DFT results

1. CaMgGe3 [Pmn2_1, No. 31]: GGA-PBEsol mean atomic volume 24 Å3/atom
2. MgHg2Te3 [Cmc2_1, No. 36]: HSE calculated E_g^dir 1.071 eV, m_h* (harmonic average over directions) 0.224 m_e